According to r2SCAN meta-GGA, Fe₄CsAs₄ (Cmmm, No. 65) has a density of 4.60 g/cm³, an energy above competing phases of 50 meV/atom, a cohesive energy of 3.65 eV/atom and a states at Fermi level of 0.22 per eV per atom.
According to r2SCAN+U, FeK₂O₃ (C2/c, No. 15) has a density of 3.30 g/cm³ and an energy above competing phases of 13 meV/atom.
At the r2SCAN meta-GGA level, GdLaI₆ (R3, No. 146) shows a density of 4.48 g/cm³, an energy above competing phases of 16 meV/atom and a cohesive energy of 3.62 eV/atom.
According to r2SCAN meta-GGA, Rh3TiTe6 (P-31c) has a density of 7.78 g/cm³, an energy above competing phases of 14 meV/atom, a cohesive energy of 4.02 eV/atom and a states at Fermi level of 0.44 per eV per atom.
At the r2SCAN meta-GGA level, ZnCu₂NiSb₂ (R3m, No. 160) shows a density of 8.01 g/cm³, an energy above competing phases of 57 meV/atom, a cohesive energy of 3.25 eV/atom and a states at Fermi level of 0.35 per eV per atom.
According to r2SCAN meta-GGA, BaSr2Ti2O7 (I4/mmm) has a density of 5.41 g/cm³, an energy above competing phases of 3 meV/atom and a cohesive energy of 6.28 eV/atom.
At the DFT (PBE) level, YbLiAs (P6₃/mmc, No. 194) shows a density of 7.06 g/cm³, an energy above competing phases of 24 meV/atom, a cohesive energy of 3.09 eV/atom and a states at Fermi level of 0.33 per eV per atom.
At the r2SCAN+U level, MnSiF₆ (P3̄1c, No. 163) shows a density of 3.52 g/cm³.
According to r2SCAN meta-GGA, LiInS2 (Cm) has a density of 3.39 g/cm³ and a cohesive energy of 3.58 eV/atom. When LiInS2 (Pna21) is measured, the density is 3.44 g/cm³ (single crystal, annealed, rose-coloured).
According to r2SCAN meta-GGA, AuAl (P213) has a density of 11.25 g/cm³, an energy above competing phases of 94 meV/atom, a cohesive energy of 3.82 eV/atom and a states at Fermi level of 0.15 per eV per atom. Measurements on AuAl (distorted MnP (B31) type, P21/m) find a density of 11 g/cm³ (X-ray density, Guinier X-ray diffraction).
According to r2SCAN meta-GGA, Cu3Be2Zn (P4/mmm) has a density of 7.21 g/cm³, an energy above competing phases of 9 meV/atom, a cohesive energy of 3.57 eV/atom and a states at Fermi level of 0.24 per eV per atom.
At the r2SCAN meta-GGA level, hexagonal V₅Si₃ shows a density of 5.36 g/cm³, an energy above competing phases of 45 meV/atom and a cohesive energy of 5.25 eV/atom. As measured, V5Si3 (P63/mcm) has a density of 5.27 g/cm³ (hexagonal, Mn5Si3 type, phase marked (C) in the table).
According to DFT (PBE), PtBaP (P2₁3, No. 198) has a density of 8.40 g/cm³, an energy above competing phases of -197 meV/atom, a cohesive energy of 4.76 eV/atom and a states at Fermi level of 0.32 per eV per atom.
At the DFT (PBE) level, SnMgSr (Pnma, No. 62) shows a density of 4.25 g/cm³, a cohesive energy of 2.66 eV/atom and a states at Fermi level of 0.09 per eV per atom.
According to r2SCAN meta-GGA, IrSr₂K₃O₆ (C2/m, No. 12) has a density of 4.99 g/cm³, an energy above competing phases of 35 meV/atom and a cohesive energy of 4.41 eV/atom.
According to DFT (PBE), ZnTi₂N MAX phase has a density of 5.49 g/cm³, an energy above competing phases of 29 meV/atom, a cohesive energy of 5.27 eV/atom and a states at Fermi level of 0.53 per eV per atom.
At the r2SCAN+rVV10 level, Cd₂RaAs₂ (I4/mmm, No. 139) shows a density of 7.39 g/cm³, an energy above competing phases of 15 meV/atom and a cohesive energy of 2.81 eV/atom.
At the r2SCAN+rVV10 level, Rb3Mg2HgBi3 (Cmme) shows a density of 5.62 g/cm³, an energy above competing phases of 38 meV/atom and a cohesive energy of 2.11 eV/atom.
According to DFT (PBE), ZrGeTe (P4/nmm, No. 129) has a density of 6.90 g/cm³, an energy above competing phases of -46 meV/atom, a cohesive energy of 4.91 eV/atom and a states at Fermi level of 0.20 per eV per atom. In experiments on it, the density is 7.51 g/cm³ (tetragonal, directly measured, not X-ray).
At the r2SCAN meta-GGA level, Fe₂O₅P (I4₁md, No. 109) shows a density of 4.14 g/cm³, an energy above competing phases of -34 meV/atom and a cohesive energy of 5.37 eV/atom. Experimentally, Fe2O5P (Pnma) has a density of 4.18 g/cm³ (single crystal, direct density measurement).
According to r2SCAN+rVV10, CdRbAs (Pnma, No. 62) has a density of 5.63 g/cm³, an energy above competing phases of 41 meV/atom and a cohesive energy of 2.24 eV/atom.
According to DFT (PBE), GaCsO₂ (I4̄2d, No. 122) has a density of 5.30 g/cm³, an energy above competing phases of -111 meV/atom and a cohesive energy of 4.14 eV/atom.
According to r2SCAN meta-GGA, Pd₆GeSiP (P6̄, No. 174) has a density of 9.83 g/cm³, a cohesive energy of 4.64 eV/atom and a states at Fermi level of 0.18 per eV per atom.
According to r2SCAN+rVV10, Be2C (Fm-3m) has a density of 2.48 g/cm³, an energy above competing phases of -297 meV/atom and a cohesive energy of 5.46 eV/atom. Measurements on Be2C (Fm-3m) find a density of 2.44 g/cm³ (ceramic, true specific gravity) and a cohesive energy of 5.12 eV per atom (cubic, atomization energy from thermochemical data at 298 K).
At the r2SCAN+rVV10 level, BeMn₄Zr₂N₂ (Ama2, No. 40) shows a density of 6.36 g/cm³, an energy above competing phases of 83 meV/atom, a cohesive energy of 5.22 eV/atom and a states at Fermi level of 0.31 per eV per atom.
At the r2SCAN meta-GGA level, Cu₈K₃S₈ (Imm2, No. 44) shows a density of 4.12 g/cm³, an energy above competing phases of 31 meV/atom, a cohesive energy of 3.60 eV/atom and a states at Fermi level of 0.66 per eV per atom.
At the r2SCAN meta-GGA level, Cu₂Sb (P4/nmm, No. 129) shows a density of 8.53 g/cm³ and a states at Fermi level of 0.267 per eV per atom. Experiment gives it a density of 8.339 g/cm³.
At the r2SCAN+U level, CrLiSiO₄ (Imma, No. 74) shows a density of 3.91 g/cm³ and an energy above competing phases of 54 meV/atom.
According to DFT (PBEsol), SnHgSr (P6₃mc, No. 186) has a density of 8.06 g/cm³ and a states at Fermi level of 0.13 per eV per atom.
According to r2SCAN+U, NiCoF6 (P21/c) has a density of 4.27 g/cm³ and an energy above competing phases of 35 meV/atom.
At the r2SCAN meta-GGA level, MgCa₂P₂ (Pnma, No. 62) shows a density of 2.33 g/cm³, an energy above competing phases of 11 meV/atom and a cohesive energy of 3.77 eV/atom.
According to r2SCAN meta-GGA, lithiated spinel VLiO₂ has a density of 4.29 g/cm³ and a cohesive energy of 5.52 eV/atom. As measured, VLiO2 (Fd-3m) has a density of 4.23 g/cm³ (high-pressure form, cubic, single crystal).